Computed values

rev-vdW-DF2 predicts that RuH_ad → Ru_ad + H_ad on RuAl (110) (Al/Ru termination) has a d(Ru–H) at the transition state for the bond being cleaved of 2.48 angstrom, a TS imaginary mode frequency with a frozen slab (absolute value) of 312 cm^-1, a net adsorbate charge at the transition state from Bader analysis of -0.98 e and a zero-point vibrational energy correction to the forward reaction barrier of -0.04 eV.